formula	case	method	remark	result
added oxygen atom in amorphous Cu50Ta50	in one cell, at the highest saddle of the easiest endless path, with nearby atoms Ta 2.00, Ta 2.01, Ta 2.04, Ta 2.13 Å away, without zero-point energy	PBEsol on rescaled r²SCAN geometries	not checked against measurements; for H in metallic glasses such barriers are mostly above the measured ones; a learned potential made the glass	activation energy of permeation (per atom, from triplet O2 gas) -2.57 eV; activation energy of diffusion 1.37 eV
pair of Pt(111) electrodes separated by amorphous SiO2	Si atom (bonded to 4 O at 1.59 to 1.66 Å; 5.0 Å into the amorphous SiO2 from the electrode's outer plane) in a stack	PBEsol ΔSCF on r²SCAN geometries	atoms' shifts narrowly missed their lab check; one small model of the interface; the stack has a lower, rebuilt form; the oxide's binding energies are probably too high	core-level Si 2p binding energy (from the Fermi level, calibrated to one measured line) 102.61 eV
bare Pnma-NiSi(010) (shortest cell edge along b)	C atom (bonded to 3 H and B) of intact adsorbed BMe3, coverage 0.89 per nm²	PBEsol ΔSCF on r²SCAN+rVV10 geometries	not checked against measurements; the thin slab distorts; the surface is metastable, as it has a lower form	core-level C 1s binding-energy shift (relative to C bonded to 3 H and B in gaseous BMe3, after adding the adsorbate-free surface's work function) -1.52 eV
hydroxylated rutile SnO2(110) with surface densities of 4.7 terminal and 4.7 bridging OH per nm²	adsorbed product of the step OH* + CF3COOH → O2CCF3* + H2O, coverage 0.78 per nm²	r²SCAN on r²SCAN+rVV10 geometries	the product may have lower forms	shift of the vacuum level by the adsorbate (relative to the adsorbate-free surface) 0.45 eV